When one H2 molecule in a-Y2O3 (at one cell's bottleneck, in a ring of 3 Y and 3 O atoms, centred 1.68 Å from the nearest atom of the undisturbed glass, closest contact H to O 1.62 Å) is calculated with r2SCAN+rVV10 (remark: a learned potential made the glass; bonds of the glass change; for the intact gas, which may also react with the glass; counted from a lower form of the glass; a lower path may be missing), the length of the jump through the saddle point is 4.2 Å, the largest net host-atom displacement for the hop across the barrier is 0.2 Å, the migration energy E_m for that individual jump from its shallower side, computed with coarser settings is 1.07 eV and the single-hop migration barrier from the deeper site (coarser settings) is 1.60 eV.
When an N vacancy with 2 H atoms added near the interface between Si3N4 and Si(001) (0.3 Å into the amorphous Si3N4 from interface 1) is calculated with r2SCAN meta-GGA (remark: one site in one model; the defect moves or rebonds away from this site; not checked against measurements), the reaction energy ΔE for passivation with a reservoir of H2 molecules (Fermi level in the middle of the silicon band gap, negative when exothermic) is -2.95 eV.
We ran r2SCAN+rVV10 on the band of the bend of OH bonded to Si (the higher in wavenumber of 2 such; one mode per cell) at the reacting site after the step O-H* + Hf(MeCp)2Me(OMe) → O-Hf(MeCp)Me(OMe)* + MeCpH on hydroxylated α-cristobalite SiO2(101) (single silanols, 4.9 OH/nm²) (1.6 nm² cell) (remark: not checked against measurements; the product may have lower forms) and found that its per-cell infrared absorption intensity for light polarized normal to the surface is 2.3 km/mol.
When the intermediate in the aqueous cleavage of the Si-H bond of Si(SiH3)2F-H (a cluster model of silicon) by water (helped by NH3) (3 further explicit waters, etchant at 1 mol/L, associative path; at this point: adduct) is calculated with B3LYP-D4/C-PCM, the d(Si–H) for the bond to the leaving group is 1.490 Å, the interatomic distance between Si and O in the new bond is 1.803 Å and the angle between the newly formed bond and the leaving-group bond is 95 degrees.
We ran HSE06 hybrid DFT on an Al-on-Si substitution paired with a P-on-Si substitution (Al_Si–P_Si) in zircon (ZrSiO4) (charge +1, spin 1/2, about Cs symmetry, nucleus: Al with 4 O at 1.71 to 1.81 Å, part of the defect, 1.81 Å from the atom with the most spin) and found that its Voronoi spin population of the atom is -0.005 electrons, its integrated s spin density inside the atomic PAW sphere is -0.003 electrons and its N_p↑ − N_p↓ in the atom's PAW sphere is -0.006 electrons.
We ran optB88-vdW//rev-vdW-DF2 on the reaction Ti(C6H6)2* → Ti(cyclo[CCHCHCHCHCH])(C6H6)* + H* on Si-terminated C54-TiSi2(111) precovered with 8.8 Cl per nm² (1.82 nm² cell) (remark: the same calculation in rev-vdW-DF2 missed its lab check on clean surfaces' barriers; the surface itself rearranges; an adsorbed state may be short-lived; the layer has a lower arrangement that the search missed; the barrier may be far too high, as the path may not begin at the reactant's lowest pose; the layer rearranges into a higher form than its reference, and a lower one may exist; may include a further rebuilding of the surface; only an estimate, as no saddle converged) and found that its barrier height from the adsorbed reactant to the transition state is 1.11 eV.
When gaseous MoCl5(hmds)⁺ (doublet, rearranged, cation of: (bis(trimethylsilyl)amido)pentachloromolybdenum) is calculated with ωB97X-D3(BJ) (remark: the ion is at best metastable), the zero-point energy E_ZP is 6.510 eV.
We ran HISS on Na_i near the SiO2/Si(001) interface in model 2 (0.3 Å into the amorphous SiO2 from interface 1, bonded to 5 O at charge +1) (remark: one site in one model; shallow levels aren't counted) and found that its defect charge stable across the Si bandgap is 1 e.
When diffusion of the pair of substitutional Ru and a vacancy on Ni sites along the (011) twin boundary in MnP-type NiSi is calculated with r2SCAN meta-GGA (remark: not checked against measurements), the E_seg relative to the same defect in bulk NiSi (negative = bound) is -0.25 eV.
When a Si atom (bonded to 1 F at 1.61 Å, 2 Ge at 2.34 to 2.35 Å and 1 Si at 2.42 Å; bonded to the added F; 0.7 Å into the Si0.75Ge0.25 from the Si0.75Ge0.25/SiO2 interface at the channel's lower face) at a Si dangling bond (backed by two Ge and one Si) with added F (charge 0; at the Si0.75Ge0.25/SiO2 interface at the channel's lower face) in a stack of HfO2/SiO2/Si0.75Ge0.25(001) (channel strained to Si) is calculated with r2SCAN ΔSCF on HSE06 geometries (remark: atoms' shifts narrowly missed their lab check; one small model of the interface; the alloy is an ordered stand-in; the frozen core made Si's shifts 12% too large in test molecules), the E_B(Si 2p, with defect) − E_B(Si 2p, same atom without defect) is 1.06 eV.
We ran DD-r2SCAN + one-dimensional multiphonon theory with HSE06 coupling on an O vacancy paired with an O vacancy (V_O–V_O) in ordered Hf0.5Zr0.5O2 in Pc (on the O site with 2 Hf + 2 Zr neighbours at a mean 2.19 Å and the O site with 2 Hf + 2 Zr neighbours at a mean 2.19 Å, net spin 1 μB at charge -1 and 0 μB at charge -2, in a metastable form at charge -2) (remark: one charge is never the lowest (negative U); from an extrapolated curve; such values missed their lab check badly, and real capture can be far faster) and found that its electron capture cross section by direct multiphonon emission at room temperature for the defect in charge state -1 is 5.3e-17 cm².
We ran HSE06 on r2SCAN geometries on a Zn atom (with a share of the trapped electrons; neighbours O at 1.94, 1.99 and 2.11 Å; nearest metal Ga at 2.40 Å; 1.74 Å from the defect) at an O vacancy with one H 3.8 Å away (charge -1; as H on metal; the missing O was bonded to 2 Ga and 1 Zn; the metals nearest to the vacant site are Zn at 1.7 Å, Ga at 1.8 Å, Zn at 2.1 Å, Zn at 2.4 Å and Zn at 2.8 Å) in amorphous ternary oxide containing gallium and zinc in a mole ratio of 1 to 2 (remark: such values missed their lab check; a learned potential made the glass; metals trap two of the electrons, and in HSE06 such forms are almost never as stable as charge +1) and found that its ⁶⁷Zn C_Q is 18.9 MHz and its EFG asymmetry parameter η is 0.87.
We ran HSE06 on r2SCAN geometries on an O atom (bonded to 2 Ga and 2 Zn at 1.83 to 2.22 Å) in amorphous ternary oxide containing gallium and zinc in a mole ratio of 5 to 1 (defect-free, quenched sample 3) (remark: such values missed their lab check; a learned potential made the glass; the sign means little, as η is near 1) and found that its ¹⁷O quadrupole coupling C_Q (eQV_zz/h) is -3.45 MHz.
When an extra silver atom in porous organosilicate glass (SiCOH) with a 2:3 methyl-to-Si ratio (charge 0, mean over cells) is calculated with r2SCAN meta-GGA (remark: the glass is a bond-switching model), the Ag Bader charge, initial configuration of migration is 0.07 e, the total spin moment at the initial state (IS) of the hop is 1 μ_B, the nearest-neighbor distance of Ag in the initial state of migration is 2.90 Å and the E_strain(IS) of the amorphous host, migration is 0.01 eV.
We ran r2SCAN meta-GGA on a vanadium-on-Al substitution in ordered Ga0.125Al0.875N in Cm (an ordered alloy, on the 4b site with 4 N neighbours at a mean 1.89 Å) and found that its number of unpaired electrons in the +2 charge state is 0.0, its number of unpaired electrons in the +1 charge state is 1, its number of unpaired electrons in the 0 charge state is 2, its number of unpaired electrons in the -1 charge state is 3, its local magnetic moment on the V atom in charge state +1, within its PAW sphere is 0.96 μ_B and its local magnetic moment on the V atom in charge state 0, within its PAW sphere is 1.80 μ_B.
When an Al atom (in C4H10AlO; bonded to O and C, and to Si of the surface) of the adsorbed product of the step Si-H* + AlMe2(OiPr) → Si-AlMe(OiPr)* + CH4 on Si0.5Ge0.5(100)-(2×1) with the dangling bond of every dimer atom saturated by one H (coverage 0.82 per nm²) is calculated with r2SCAN ΔSCF on r2SCAN+rVV10 geometries (remark: not checked against measurements; one random arrangement of the alloy; the product may have lower forms), the Al 2p3/2 XPS chemical shift with respect to Al bound to O and 2 C in gas-phase dimethylaluminium isopropoxide is -1.34 eV, the initial-state part of the Al 2p3/2 shift (relative to Al bonded to O and 2 C in gaseous AlMe2(OiPr)) is 0.80 eV and the final-state (screening) contribution to the Al 2p3/2 core-level binding-energy shift relative to Al bonded to O and 2 C in gaseous AlMe2(OiPr) is -2.14 eV.